| Crystal | Space group | System | Theory | Remark | Result | experimental value |
|---|---|---|---|---|---|---|
| SrCaBi6 | P4/mmm | La substituting for Sr, 1 in 4 | r2SCAN | doubtful | substitution energy -0.48 eV | - |
| K2CaCdSb2 | #115 | In(Cd) defect, 1 in 4 | r2SCAN | - | calculated widest gap in the density of states around EF 0.740 eV; calculated E_LUMO − E_HOMO 0.000 eV | - |
| Mn4FeNi5 | #12 | V(Mn)× defect (next to 2 Fe, 4 Mn and 8 Ni), 30-atom cell | PBEsol | - | average outward relaxation of the first-neighbor shell around the defect -0.046 angstrom; displacement d_max of the most displaced host atom 0.179 angstrom | - |
| Y4BiTe3 | #139 | - | r²SCAN+SOC | doubtful: it includes the strain energy of another functional's geometry | ΔHf -1.44 eV/atom | - |
| Zr2TiVC4 | R3m | W substituting for V, 1 in 4 | PET-OMat-S (machine-learned potential) | - | substitution energy 0.31 eV | - |
| CaTiO3 | #74 | V(Ti)× defect, 40-atom cell | r²SCAN+D3(BJ)-ATM | doubtful: the moment doesn't fit the electron count, so bands are partly filled on this k-mesh | calculated widest gap in the density of states around EF 1.812 eV; calculated E_LUMO − E_HOMO 0.000 eV | undoped CaTiO3 (perovskite, Pnma): band gap 3.5 eV (approximate) |
| Y3PtAl3Ge2 | P-62m | neutral Pt interstitial, 27-atom cell, from the pure elements | r2SCAN | - | defect formation enthalpy ΔHf 1.76 eV | - |
| Ti2Ag | I4/mmm | Ta substituting for Ag, 1 in 9 | r²SCAN+SOC | doubtful: it includes the strain energy of another functional's geometry | substitution energy 1.12 eV | - |
| In2Ga2Se3Te | - | V(Ga)× defect (next to 1 In, 1 Se and 2 Te) in a sheet, 32-atom cell, from the pure elements | PBEsol | - | defect formation enthalpy ΔHf 2.00 eV | - |
| (100)-oriented BaPdInSn2 surface | #107 | 9.7 Å film | LDA | - | calculated energy band gap 0.00 eV | - |
| (10-10)-oriented Ti3Co2Ga3 surface | #189 | 17.1 Å film | r²SCAN+rVV10 | - | E_surf 2.74 J/m2 | - |
| PbCdS2 | P1 | - | HSE06 | - | calculated widest gap in the density of states around EF 1.606 eV; calculated E_LUMO − E_HOMO 1.606 eV | - |
| Sn3Ge3Se5Te | P1 | neutral Te-on-Sn antisite (next to 5 Se and 1 Te), 36-atom cell, from the pure elements | PBEsol | doubtful | defect formation enthalpy ΔHf 1.41 eV | - |
| Ag2CdSiS3Se | Cm | (010) surface, 3.9 Å film | WC | - | EA 3.52 eV | - |
| (110)-oriented Pb2SeO4F2 surface | #15 | 8.7 Å film | SevenNet-0 (machine-learned potential) | - | E_surf 0.22 J/m2 | - |
| Ba3SiO | Pnma | (001) surface, 14.8 Å film | HSE06 | - | ionization energy 1.74 eV | - |
| SnGe3 | Pmm2 | (110) surface, 10.6 Å film, hydrogen-capped | r2SCAN | - | EA 3.58 eV | - |
| HfFe5B2 | Immm | - | OFR2 | - | average DOS within approximately ±0.4 eV of the Fermi level 0.572 states/eV per atom; spin polarization ratio near the Fermi energy -19.59 %; largest local magnetic moment (spin contribution) 1.993 μ_B | - |
| monoclinic ZrO2 | #14 | Ni(Zr) defect, 1 in 8 | SOGGA | - | substitution energy 10.12 eV | - |
| Rh2InSn | #139 | - | HSE06 | - | calculated energy band gap 0.00 eV | - |
| InGa3V4O16 | #5 | - | B1WC | - | calculated energy band gap 2.91 eV | - |
| Ca2Mg3Zn | #166 | Sn(Zn) defect, 1 in 4 | LDA | - | average DOS within approximately ±0.4 eV of the Fermi level 0.619 states/eV per atom | - |
| Sc3GeN | #127 | - | r2SCAN | - | average DOS within approximately ±0.2 eV of the Fermi level 0.814 states/eV per atom | - |
| Ga4Al2P3Sb3 | P3m1 | Pb substituting for Ga (site 2 of 4), 1 in 12 | vdW-DF3-opt2 | doubtful: it includes the strain energy of another functional's geometry | substitution energy 1.66 eV | - |